Relaxed structures from a DFT study of a Si dangling bond (backed by three Si) near the interface of SiO2 on Si(001) (model 3)

They can include metastable forms and reference structures, such as a clean host or a free molecule. Learned potentials proposed many of the starting structures, and made any amorphous part.

A reaction's end (FH6O69Si133, net moment 1 μB), relaxed in r2SCAN:
209
Lattice="10.8886 0 0 0 10.8886 0 0.5359 0.1607 30.0152" pbc="T T T"
O 2.787 8.195 0.114
O 8.35 2.662 0.213
Si 4.422 4.112 0.633
Si 1.66 7.088 0.601
Si 7.921 7.271 0.628
Si 3.869 9.338 0.609
Si 1.334 1.319 0.746
Si 9.287 9.155 0.74
Si 7.253 1.553 0.752
Si 9.499 3.685 0.813
H 6.443 7.436 1.444
Si 2.81 5.395 1.841
Si 8.433 5.435 1.932
Si 2.84 0.048 1.986
Si 5.698 2.775 2.05
Si 0.148 8.217 1.997
Si 5.334 8.313 2.126
Si 8.29 10.827 2.073
Si 0.048 2.561 2.205
Si 4.248 1.394 3.332
Si 1.481 4.07 3.32
Si 4.115 6.738 3.348
Si 6.99 4.185 3.383
Si 9.716 6.804 3.358
Si 1.478 9.582 3.38
Si 6.846 9.566 3.424
Si 9.597 1.244 3.533
Si 2.856 2.734 4.692
Si 0.156 5.429 4.727
Si 5.551 5.469 4.727
Si 8.271 8.144 4.685
Si 2.81 8.155 4.708
Si 5.534 0.046 4.775
Si 8.279 2.743 4.758
Si 0.128 10.843 4.829
Si 1.494 1.377 6.093
Si 6.906 1.402 6.121
Si 4.201 4.092 6.082
Si 9.673 4.077 6.097
Si 1.477 6.808 6.103
Si 6.918 6.821 6.09
Si 4.175 9.521 6.081
Si 9.614 9.483 6.114
Si 8.287 5.438 7.431
Si 5.553 8.186 7.45
Si 2.827 10.886 7.448
Si 0.132 2.719 7.467
Si 5.548 2.748 7.468
Si 2.85 5.454 7.456
Si 10.985 8.139 7.463
Si 8.276 10.899 7.453
Si 4.185 1.372 8.795
Si 9.646 1.359 8.831
Si 1.496 4.079 8.816
Si 6.934 4.093 8.819
Si 4.209 6.818 8.829
Si 9.642 6.777 8.814
Si 1.459 9.522 8.806
Si 6.903 9.551 8.817
Si 8.27 8.152 10.133
Si 2.859 2.725 10.181
Si 8.281 2.729 10.195
Si 11.014 5.42 10.165
Si 5.585 5.454 10.182
Si 2.828 8.183 10.179
Si 5.534 10.93 10.163
Si 11.006 10.875 10.184
Si 1.504 1.351 11.528
Si 4.235 4.086 11.545
Si 1.489 6.77 11.522
Si 6.947 6.813 11.545
Si 9.612 9.493 11.5
Si 4.178 9.585 11.53
Si 6.867 1.396 11.55
Si 9.666 4.083 11.555
Si 10.949 8.084 12.836
Si 5.567 8.221 12.826
Si 8.202 10.841 12.815
Si 11.047 2.705 12.873
Si 2.897 5.45 12.898
Si 8.312 5.451 12.929
Si 5.556 2.772 12.993
Si 2.84 10.922 12.956
Si 9.585 1.308 14.077
Si 1.421 9.429 14.133
Si 1.554 4.053 14.237
Si 4.271 6.888 14.213
Si 9.656 6.789 14.339
Si 6.878 9.524 14.264
Si 4.196 1.408 14.388
Si 6.961 4.156 14.354
Si 10.877 10.748 15.391
Si 8.371 2.673 15.543
Si 2.806 8.173 15.527
Si 11.094 5.387 15.602
Si 8.26 8.197 15.648
Si 5.759 5.758 15.66
Si 5.573 10.901 15.687
Si 3.044 2.974 15.764
O 1.065 0.889 16.083
Si 10.106 3.64 16.795
Si 7.259 1.148 16.938
Si 4.214 4.628 16.877
Si 1.786 6.56 16.897
Si 3.993 9.628 16.898
Si 9.401 9.759 16.919
Si 0.822 2.001 17.237
O 2.336 2.601 17.256
Si 6.91 7.133 17.257
O 3.008 5.606 17.436
O 8.341 10.906 17.448
H 3.083 10.559 17.624
O 6.744 1.993 18.237
O 5.005 4.005 18.156
H 9.708 4.011 18.166
O 1.073 7.213 18.206
O 9.985 8.995 18.25
Si 5.374 8.533 18.387
O 11.199 1.188 18.54
Si 6.305 3.405 18.895
O 7.549 4.456 18.909
O 9.558 6.429 18.94
Si 10.613 7.67 18.958
Si 7.981 6.022 19.128
O 5.986 9.813 19.241
O 4.774 7.503 19.529
Si 10.924 1.205 20.129
O 5.846 3.123 20.402
O 9.334 1.141 20.488
O 11.039 8.098 20.458
O 0.673 2.573 20.674
O 7.723 6.328 20.718
Si 5.66 10.383 20.73
O 0.711 10.745 20.739
O 4.684 0.778 20.776
O 3.262 2.931 21.03
Si 4.566 7.648 21.137
Si 4.73 2.327 21.25
O 1.597 4.937 21.393
Si 10.949 9.412 21.399
O 7.051 10.854 21.376
O 3.042 7.238 21.479
O 4.921 9.182 21.541
Si 8.608 0.227 21.626
Si 1.784 3.318 21.57
O 9.373 9.69 21.668
O 5.522 6.662 21.98
Si 7.023 6.103 22.17
Si 2.34 6.042 22.312
O 7.013 4.54 22.621
O 5.233 2.51 22.782
O 0.823 9.141 22.788
O 8.76 0.966 23.046
O 1.513 2.806 23.075
O 3.487 5.214 23.102
O 1.354 6.658 23.427
O 7.719 6.955 23.36
Si 6.235 3.495 23.598
H 1.981 3.203 23.817
Si 0.685 8.03 23.951
O 10.034 7.726 24.238
Si 8.11 1.2 24.498
O 7.24 2.565 24.453
Si 3.947 5.108 24.639
O 5.38 4.375 24.655
Si 8.596 7.213 24.697
O 7.196 10.8 24.908
O 2.799 4.177 25.312
O 4.048 6.572 25.3
O 1.374 8.568 25.29
O 9.344 1.407 25.521
O 8.736 5.818 25.522
O 7.981 8.372 25.658
O 5.461 8.81 25.69
H 2.868 10.56 25.761
Si 6.896 9.55 25.907
O 0.782 2.692 26.106
Si 4.563 7.648 26.399
Si 2.183 9.428 26.392
Si 10.189 2.236 26.612
Si 2.045 3.568 26.602
O 9.388 3.604 26.951
Si 8.967 5.171 26.988
O 3.281 8.404 27.043
O 3.087 2.612 27.384
O 5.251 4.149 27.421
O 6.918 10.178 27.408
O 1.615 4.805 27.539
O 5.411 6.813 27.503
O 1.152 9.999 27.502
O 5.35 1.427 27.731
O 10.154 6.009 27.74
O 7.588 5.27 27.806
O 10.41 1.226 27.864
Si 4.558 2.806 28.022
Si 6.018 5.431 28.092
Si 6.141 0.217 28.48
Si 11.114 10.817 28.54
Si 0.575 5.501 28.558
F 7.656 7.502 29.25
O 10.017 9.808 29.184
O 1.367 6.698 29.304
O 5.103 10.172 29.307
O 7.2 0.921 29.47
O 4.458 3.088 29.615
O 10.968 4.371 29.597
O 5.77 5.359 29.703
O 1.095 0.389 29.816
H 2.396 2.512 29.868

A reaction's end (FH6O69Si133, net moment 1 μB), relaxed in r2SCAN:
209
Lattice="10.8886 0 0 0 10.8886 0 0.5359 0.1607 30.0152" pbc="T T T"
O 2.814 8.185 0.136
O 8.327 2.69 0.24
Si 4.385 4.128 0.641
Si 1.663 7.093 0.6
Si 3.942 9.302 0.604
Si 1.28 1.257 0.708
Si 7.249 1.556 0.767
Si 9.44 3.759 0.829
Si 9.143 9.088 0.797
Si 7.484 7.359 0.896
Si 2.814 5.415 1.865
Si 5.57 8.194 1.944
Si 2.839 0.018 1.955
Si 5.671 2.77 2.042
Si 8.339 5.484 2.005
Si 0.106 8.192 1.976
Si 8.294 10.85 2.106
Si 0.06 2.611 2.168
Si 4.23 1.38 3.319
Si 1.493 4.08 3.33
Si 4.221 6.758 3.275
Si 1.468 9.561 3.347
Si 6.981 4.14 3.412
Si 9.726 6.779 3.388
Si 6.842 9.551 3.406
Si 9.644 1.262 3.518
Si 2.858 8.15 4.647
Si 2.863 2.73 4.692
Si 5.563 5.462 4.728
Si 8.284 8.158 4.689
Si 5.536 0.04 4.761
Si 8.301 2.724 4.766
Si 0.178 5.425 4.751
Si 0.153 10.839 4.817
Si 1.51 1.369 6.093
Si 6.921 1.382 6.116
Si 4.215 4.087 6.08
Si 9.686 4.07 6.104
Si 1.531 6.809 6.079
Si 6.937 6.817 6.085
Si 4.183 9.517 6.066
Si 9.635 9.486 6.111
Si 8.303 5.437 7.433
Si 0.135 8.139 7.441
Si 5.566 8.181 7.438
Si 2.845 10.88 7.445
Si 0.146 2.71 7.468
Si 5.57 2.742 7.459
Si 2.872 5.45 7.456
Si 8.293 10.889 7.455
Si 4.205 1.369 8.789
Si 9.657 1.354 8.832
Si 1.511 4.075 8.812
Si 6.949 4.091 8.816
Si 4.228 6.815 8.827
Si 9.672 6.779 8.799
Si 1.477 9.52 8.804
Si 6.916 9.543 8.812
Si 8.291 8.147 10.124
Si 2.876 2.722 10.174
Si 8.294 2.727 10.194
Si 11.029 5.418 10.16
Si 5.601 5.451 10.18
Si 2.845 8.18 10.176
Si 5.551 10.926 10.158
Si 11.021 10.871 10.182
Si 1.518 1.351 11.523
Si 6.88 1.395 11.548
Si 4.248 4.085 11.542
Si 1.503 6.768 11.519
Si 6.966 6.81 11.54
Si 9.626 9.491 11.497
Si 4.192 9.584 11.526
Si 9.679 4.083 11.55
Si 10.962 8.082 12.833
Si 5.581 8.219 12.819
Si 8.217 10.841 12.812
Si 11.06 2.705 12.868
Si 2.908 5.448 12.895
Si 8.325 5.449 12.927
Si 5.567 2.771 12.99
Si 2.853 10.921 12.952
Si 9.597 1.311 14.076
Si 1.431 9.431 14.131
Si 1.563 4.054 14.235
Si 4.279 6.89 14.207
Si 9.667 6.788 14.336
Si 6.889 9.525 14.257
Si 4.205 1.409 14.384
Si 6.971 4.157 14.351
Si 10.886 10.748 15.39
Si 8.38 2.674 15.544
Si 2.814 8.173 15.526
Si 11.103 5.388 15.602
Si 8.267 8.196 15.641
Si 5.763 5.76 15.653
Si 5.583 10.901 15.68
Si 3.05 2.973 15.762
O 1.072 0.88 16.097
Si 10.117 3.639 16.795
Si 7.265 1.147 16.935
Si 4.218 4.63 16.871
Si 1.792 6.563 16.901
Si 4 9.632 16.893
Si 9.406 9.757 16.912
Si 0.829 1.999 17.244
Si 6.911 7.138 17.246
O 2.343 2.6 17.254
O 3.015 5.608 17.435
O 8.349 10.906 17.445
H 3.092 10.566 17.617
O 5.01 4 18.146
O 6.744 1.986 18.237
H 9.725 4.013 18.166
O 1.078 7.212 18.214
O 9.993 8.995 18.242
Si 5.384 8.544 18.383
O 11.206 1.198 18.555
Si 6.311 3.404 18.884
O 7.558 4.45 18.878
O 9.558 6.432 18.936
Si 10.614 7.673 18.958
Si 7.979 6.018 19.103
O 5.995 9.83 19.234
O 4.785 7.521 19.531
Si 10.923 1.221 20.143
O 5.855 3.141 20.396
O 9.331 1.171 20.499
O 11.026 8.107 20.461
O 4.666 0.808 20.739
O 0.679 2.587 20.685
O 7.692 6.318 20.685
Si 5.649 10.417 20.712
O 0.692 10.754 20.758
O 3.265 2.975 21.019
Si 4.565 7.683 21.135
Si 4.727 2.351 21.235
O 1.591 4.962 21.416
Si 10.915 9.419 21.403
O 7.031 10.906 21.367
O 3.043 7.261 21.473
O 4.902 9.225 21.526
Si 8.591 0.252 21.625
Si 1.788 3.342 21.576
O 9.335 9.702 21.644
O 5.53 6.725 21.998
Si 7.017 6.119 22.149
Si 2.347 6.072 22.32
O 6.958 4.566 22.617
O 5.222 2.512 22.772
O 0.755 9.15 22.809
O 8.755 0.967 23.057
O 1.535 2.818 23.081
O 3.497 5.25 23.111
O 7.789 6.945 23.304
O 1.383 6.696 23.447
Si 6.202 3.512 23.596
H 1.978 3.243 23.823
Si 0.684 8.047 23.983
O 10.067 7.669 24.34
O 7.245 2.613 24.435
Si 8.08 1.23 24.494
O 5.331 4.35 24.675
Si 3.918 5.12 24.657
Si 8.576 7.225 24.689
O 7.104 10.871 24.882
O 2.728 4.214 25.304
O 4.045 6.569 25.347
O 1.397 8.634 25.293
O 9.302 1.413 25.541
O 7.929 8.462 25.503
O 8.613 5.853 25.568
O 5.408 8.845 25.728
Si 6.846 9.6 25.867
H 2.844 10.608 25.939
O 0.747 2.687 26.178
Si 4.547 7.657 26.44
Si 2.157 9.429 26.473
Si 10.137 2.234 26.649
Si 2.038 3.558 26.612
O 9.332 3.608 26.969
Si 8.95 5.197 27.013
O 3.249 8.381 27.095
O 3.137 2.603 27.307
O 5.297 4.169 27.439
O 6.927 10.237 27.366
O 5.435 6.84 27.531
O 1.675 4.758 27.62
O 10.23 5.992 27.642
O 1.077 9.931 27.583
O 5.381 1.469 27.775
O 10.341 1.179 27.883
O 7.625 5.323 27.927
Si 4.566 2.837 28.023
Si 6.036 5.456 28.127
F 8.331 7.98 28.114
H 8.932 8.676 28.352
Si 6.158 0.23 28.479
Si 0.592 5.509 28.551
Si 11.008 10.761 28.585
O 9.885 9.71 29.184
O 1.372 6.717 29.292
O 5.11 10.167 29.277
O 7.231 0.888 29.488
O 4.369 3.143 29.605
O 10.899 4.442 29.608
H 2.324 2.311 29.679
O 5.737 5.385 29.728
O 0.894 0.304 29.929

A reaction's end (FH6O69Si133, net moment 1 μB), relaxed in r2SCAN:
209
Lattice="10.8886 0 0 0 10.8886 0 0.5359 0.1607 30.0152" pbc="T T T"
O 2.834 8.184 0.14
O 8.339 2.683 0.23
H 9.147 7.436 0.202
Si 4.426 4.095 0.629
Si 1.69 7.084 0.594
Si 3.938 9.316 0.623
Si 1.303 1.292 0.719
Si 9.233 9.044 0.73
Si 7.267 1.545 0.759
Si 9.447 3.754 0.821
Si 7.448 7.374 0.826
Si 2.839 5.396 1.844
Si 2.841 0.036 1.97
Si 8.321 5.484 1.955
Si 0.15 8.192 1.986
Si 5.545 8.225 1.989
Si 5.696 2.757 2.056
Si 8.302 10.822 2.091
Si 0.046 2.606 2.178
Si 4.237 1.386 3.329
Si 1.492 4.083 3.315
Si 4.207 6.756 3.283
Si 9.696 6.804 3.348
Si 6.984 4.158 3.408
Si 1.474 9.576 3.363
Si 6.845 9.569 3.42
Si 9.624 1.258 3.517
Si 2.859 2.739 4.692
Si 0.156 5.434 4.718
Si 5.559 5.468 4.73
Si 2.851 8.151 4.657
Si 8.282 8.167 4.694
Si 5.536 0.047 4.773
Si 8.294 2.734 4.768
Si 0.144 10.849 4.822
Si 1.507 1.377 6.093
Si 6.916 1.395 6.121
Si 4.209 4.093 6.082
Si 9.685 4.078 6.097
Si 1.505 6.812 6.069
Si 6.933 6.822 6.086
Si 4.181 9.517 6.071
Si 9.632 9.494 6.116
Si 8.301 5.441 7.432
Si 2.857 5.457 7.449
Si 11.015 8.144 7.446
Si 5.563 8.184 7.444
Si 2.84 10.885 7.445
Si 0.144 2.719 7.467
Si 5.562 2.75 7.465
Si 8.287 10.898 7.458
Si 4.199 1.372 8.791
Si 9.654 1.362 8.832
Si 1.507 4.081 8.813
Si 6.945 4.096 8.818
Si 4.218 6.819 8.824
Si 9.665 6.783 8.803
Si 1.473 9.524 8.805
Si 6.912 9.55 8.816
Si 8.286 8.152 10.127
Si 2.871 2.727 10.177
Si 8.29 2.732 10.196
Si 11.025 5.423 10.163
Si 5.594 5.456 10.179
Si 2.84 8.185 10.179
Si 5.545 10.931 10.162
Si 11.016 10.877 10.182
Si 1.514 1.354 11.525
Si 4.245 4.088 11.544
Si 1.5 6.772 11.522
Si 6.959 6.815 11.54
Si 9.622 9.495 11.498
Si 4.189 9.587 11.53
Si 6.876 1.399 11.55
Si 9.676 4.087 11.554
Si 10.958 8.086 12.835
Si 5.578 8.222 12.824
Si 8.212 10.843 12.814
Si 11.057 2.708 12.871
Si 2.906 5.451 12.898
Si 8.32 5.453 12.928
Si 5.564 2.774 12.993
Si 2.849 10.925 12.955
Si 9.594 1.312 14.077
Si 1.428 9.433 14.133
Si 1.562 4.056 14.237
Si 4.279 6.891 14.212
Si 9.662 6.792 14.338
Si 6.886 9.526 14.263
Si 4.202 1.411 14.388
Si 6.968 4.16 14.353
Si 10.883 10.751 15.392
Si 8.377 2.676 15.543
Si 2.813 8.175 15.527
Si 11.1 5.391 15.601
Si 8.265 8.198 15.65
Si 5.764 5.761 15.66
Si 5.581 10.904 15.685
Si 3.049 2.976 15.766
O 1.069 0.89 16.089
Si 10.111 3.645 16.795
Si 7.264 1.151 16.937
Si 4.217 4.632 16.877
Si 1.79 6.565 16.9
Si 3.999 9.632 16.896
Si 9.405 9.761 16.919
Si 0.824 2.004 17.241
O 2.339 2.604 17.258
Si 6.913 7.135 17.26
O 3.012 5.611 17.436
O 8.346 10.909 17.448
H 3.089 10.564 17.62
O 6.746 1.995 18.237
O 5.009 4.008 18.156
H 9.713 4.018 18.164
O 1.075 7.215 18.21
O 9.99 8.998 18.25
Si 5.376 8.537 18.388
O 11.196 1.194 18.544
Si 6.307 3.406 18.896
O 7.552 4.455 18.909
O 9.559 6.435 18.949
Si 10.616 7.675 18.962
Si 7.982 6.021 19.132
O 5.987 9.818 19.242
O 4.768 7.512 19.529
Si 10.921 1.216 20.134
O 5.845 3.124 20.402
O 9.331 1.155 20.497
O 11.04 8.109 20.462
O 0.671 2.586 20.671
O 7.718 6.321 20.721
Si 5.657 10.391 20.73
O 0.707 10.757 20.746
O 4.675 0.782 20.771
O 3.257 2.943 21.03
Si 4.561 7.655 21.137
Si 4.723 2.332 21.248
O 1.59 4.951 21.396
Si 10.944 9.422 21.404
O 7.046 10.87 21.375
O 3.036 7.251 21.483
O 4.924 9.188 21.543
Si 8.603 0.238 21.632
Si 1.78 3.332 21.57
O 9.366 9.7 21.667
O 5.513 6.662 21.975
Si 7.012 6.1 22.171
Si 2.332 6.057 22.316
O 6.997 4.54 22.632
O 5.222 2.508 22.782
O 0.812 9.153 22.797
O 8.752 0.969 23.056
O 1.504 2.82 23.075
O 3.476 5.226 23.106
O 1.348 6.674 23.433
O 7.709 6.955 23.358
Si 6.217 3.493 23.606
H 1.965 3.222 23.818
Si 0.672 8.042 23.959
O 10.02 7.734 24.236
Si 8.097 1.2 24.508
O 7.221 2.561 24.461
Si 3.928 5.114 24.645
O 5.354 4.367 24.662
Si 8.586 7.209 24.695
O 7.189 10.793 24.912
O 2.766 4.194 25.313
O 4.037 6.576 25.308
O 1.35 8.582 25.305
O 9.328 1.413 25.535
O 8.733 5.807 25.509
O 7.962 8.358 25.659
O 5.442 8.817 25.718
H 2.811 10.579 25.847
Si 6.888 9.545 25.915
O 0.777 2.674 26.137
Si 4.544 7.648 26.416
Si 2.14 9.418 26.44
Si 10.176 2.229 26.633
Si 2.046 3.555 26.61
O 9.386 3.607 26.97
Si 8.98 5.181 26.982
O 3.254 8.391 27.06
O 3.12 2.603 27.347
O 5.288 4.143 27.425
O 6.935 10.176 27.413
O 5.392 6.805 27.515
O 1.63 4.769 27.581
O 1.092 9.943 27.561
O 5.378 1.431 27.731
O 10.191 6.025 27.688
O 7.61 5.313 27.814
O 10.382 1.205 27.88
Si 4.577 2.805 28.014
Si 6.034 5.436 28.097
Si 6.159 0.217 28.482
Si 0.584 5.524 28.552
Si 11.038 10.779 28.576
O 9.908 9.793 29.201
O 1.403 6.713 29.284
F 7.51 7.535 29.299
O 5.107 10.184 29.303
O 7.218 0.918 29.475
O 4.435 3.089 29.606
O 10.92 4.446 29.615
O 5.785 5.34 29.708
H 2.356 2.416 29.76
O 0.997 0.336 29.876

A reaction's end (FH6O69Si133, net moment 1 μB), relaxed in HSE06:
209
Lattice="10.8886 0 0 0 10.8886 0 0.5359 0.1607 30.0152" pbc="T T T"
O 2.823 8.179 0.166
O 8.327 2.693 0.273
Si 1.674 7.087 0.623
Si 3.946 9.298 0.632
Si 1.29 1.254 0.732
Si 4.4 4.136 0.652
Si 7.25 1.557 0.787
Si 9.163 9.099 0.827
Si 9.442 3.757 0.857
Si 7.503 7.369 0.941
Si 2.832 5.418 1.885
Si 8.345 5.482 2.034
Si 0.117 8.187 2
Si 5.576 8.196 1.97
Si 2.837 10.896 1.984
Si 5.672 2.769 2.058
Si 8.298 10.854 2.127
Si 0.066 2.607 2.187
Si 4.231 1.378 3.334
Si 1.502 4.08 3.341
Si 4.229 6.76 3.297
Si 6.981 4.139 3.43
Si 9.733 6.779 3.407
Si 1.471 9.555 3.373
Si 6.848 9.554 3.423
Si 9.647 1.264 3.537
Si 2.866 2.729 4.704
Si 5.567 5.461 4.744
Si 2.863 8.148 4.665
Si 8.288 8.158 4.699
Si 5.539 0.043 4.773
Si 8.303 2.724 4.78
Si 0.186 5.424 4.761
Si 0.154 10.837 4.832
Si 1.512 1.37 6.102
Si 6.923 1.383 6.125
Si 4.216 4.086 6.09
Si 9.691 4.071 6.11
Si 1.535 6.807 6.09
Si 6.94 6.818 6.093
Si 4.186 9.519 6.075
Si 9.635 9.486 6.12
Si 8.307 5.437 7.435
Si 0.137 8.138 7.444
Si 5.568 8.182 7.442
Si 2.847 10.88 7.449
Si 0.146 2.71 7.472
Si 5.571 2.743 7.463
Si 2.874 5.449 7.463
Si 8.293 10.889 7.46
Si 4.206 1.37 8.788
Si 9.657 1.355 8.832
Si 1.511 4.076 8.812
Si 6.95 4.091 8.814
Si 4.229 6.816 8.828
Si 9.673 6.78 8.798
Si 1.477 9.52 8.802
Si 6.917 9.544 8.813
Si 8.292 8.147 10.118
Si 2.876 2.722 10.169
Si 8.293 2.727 10.189
Si 11.03 5.42 10.156
Si 5.603 5.452 10.174
Si 2.843 8.18 10.172
Si 5.551 10.927 10.155
Si 11.021 10.871 10.176
Si 1.519 1.349 11.511
Si 6.88 1.395 11.543
Si 4.249 4.085 11.53
Si 9.677 4.085 11.539
Si 1.503 6.769 11.514
Si 6.965 6.811 11.529
Si 9.627 9.491 11.487
Si 4.19 9.585 11.516
Si 11.059 2.706 12.848
Si 10.961 8.086 12.823
Si 5.578 8.218 12.803
Si 8.217 10.837 12.799
Si 2.911 5.447 12.881
Si 8.323 5.45 12.91
Si 2.852 10.921 12.939
Si 5.564 2.772 12.977
Si 9.601 1.312 14.053
Si 1.431 9.435 14.119
Si 1.561 4.052 14.21
Si 4.279 6.89 14.191
Si 6.884 9.521 14.239
Si 6.967 4.16 14.331
Si 9.66 6.79 14.317
Si 4.201 1.408 14.368
Si 10.878 10.749 15.372
Si 8.378 2.675 15.508
Si 2.816 8.172 15.507
Si 11.103 5.389 15.566
Si 5.76 5.76 15.637
Si 8.248 8.185 15.625
Si 3.038 2.971 15.74
Si 5.582 10.9 15.657
O 1.051 0.864 16.112
Si 10.11 3.646 16.753
Si 4.21 4.627 16.845
Si 7.265 1.151 16.901
Si 1.787 6.559 16.872
Si 4.007 9.63 16.872
Si 9.39 9.75 16.877
Si 0.816 2.008 17.231
O 2.33 2.602 17.226
Si 6.901 7.13 17.242
O 3.008 5.606 17.402
O 8.343 10.906 17.405
H 3.097 10.565 17.588
O 5.011 4.004 18.115
H 9.701 4.039 18.113
O 6.745 1.999 18.194
O 1.061 7.202 18.178
O 9.986 8.986 18.199
Si 5.373 8.541 18.376
O 11.191 1.251 18.562
Si 6.302 3.403 18.86
O 7.547 4.45 18.876
O 9.549 6.439 18.93
Si 10.608 7.675 18.928
Si 7.977 6.013 19.105
O 5.982 9.821 19.229
O 4.766 7.525 19.522
Si 10.914 1.242 20.147
O 5.832 3.123 20.363
O 11.032 8.129 20.419
O 9.327 1.181 20.512
O 4.665 0.792 20.742
O 0.664 2.597 20.714
O 7.705 6.304 20.69
Si 5.649 10.404 20.709
O 0.69 10.769 20.736
O 3.254 2.955 21.023
Si 4.566 7.676 21.128
Si 4.718 2.338 21.221
O 1.597 4.957 21.438
Si 10.922 9.43 21.373
O 7.035 10.888 21.353
O 3.048 7.251 21.477
O 4.907 9.213 21.525
Si 8.59 0.244 21.622
Si 1.788 3.338 21.593
O 9.343 9.702 21.621
O 5.537 6.715 21.976
Si 7.019 6.11 22.148
Si 2.346 6.075 22.333
O 6.95 4.559 22.616
O 5.224 2.506 22.751
O 0.765 9.155 22.775
O 8.745 0.936 23.063
O 1.545 2.814 23.096
O 3.49 5.26 23.133
O 7.776 6.93 23.316
O 1.376 6.713 23.445
Si 6.196 3.498 23.586
H 1.976 3.245 23.838
Si 0.675 8.069 23.961
O 10.05 7.71 24.299
O 7.237 2.594 24.418
Si 8.079 1.219 24.497
O 5.321 4.322 24.67
Si 3.92 5.109 24.67
Si 8.581 7.23 24.686
O 7.114 10.862 24.908
O 2.727 4.214 25.323
O 1.37 8.664 25.275
O 4.066 6.553 25.36
O 9.305 1.427 25.533
O 7.921 8.447 25.519
O 8.669 5.862 25.565
O 5.409 8.837 25.751
Si 6.846 9.592 25.889
H 2.837 10.614 25.939
O 0.752 2.683 26.195
Si 4.542 7.651 26.45
Si 2.143 9.433 26.462
Si 10.139 2.233 26.65
Si 2.038 3.557 26.629
O 9.34 3.611 26.971
Si 8.964 5.2 27.013
O 3.228 8.372 27.072
O 3.139 2.611 27.329
O 6.911 10.236 27.385
O 5.304 4.164 27.452
O 1.665 4.75 27.638
O 5.409 6.834 27.556
O 1.072 9.932 27.581
O 10.231 5.985 27.675
O 5.374 1.469 27.808
O 10.333 1.168 27.876
O 7.621 5.338 27.894
Si 4.567 2.842 28.042
Si 6.038 5.455 28.132
F 8.349 8.008 28.16
H 8.955 8.694 28.397
Si 6.156 0.231 28.505
Si 0.594 5.5 28.578
Si 11.014 10.765 28.588
O 9.907 9.716 29.216
O 1.384 6.699 29.323
O 5.117 10.173 29.315
O 7.231 0.893 29.508
O 4.371 3.161 29.619
O 10.902 4.442 29.64
H 2.372 2.315 29.733
O 5.766 5.376 29.736
O 0.913 0.327 29.916
